We ran transition-state theory on rev-vdW-DF2//r2SCAN+rVV10 on the reaction O-H* + MoCl5 → O-MoCl4* + HCl at a full inhibitor layer of 3-hexyne (bound by hexyne + H* → C6H11*; 2.5 per nm²), less one molecule per cell, on amorphous HfO2 surface with an OH density of 6.7 nm⁻² (in-plane cell area 1.19 nm², pressure of the gas 10 Pa) (remark: not checked against measurements; from a constrained structure, not a true saddle; one patch of a glass that a learned potential made; the true top may be higher; with estimated vibrations) and found that its base-10 logarithm of the per-site net rate in s⁻¹ at 250 °C, assuming no competing reactions is 4.1, its base-10 logarithm of the per-site net rate in s⁻¹ at 400 °C, assuming no competing reactions is 4.1 and its base-10 logarithm of the per-site net rate in s⁻¹ at 550 °C, assuming no competing reactions is 4.0. When an isolated Si⁰–Kr⁰ atom pair (lowest state identified, spin-unrestricted SCF) is calculated with scalar-relativistic r2SCAN (remark: spin-contaminated, so the true ground state's may differ), the Nα − Nβ at R = 0.7 Å is 0.00.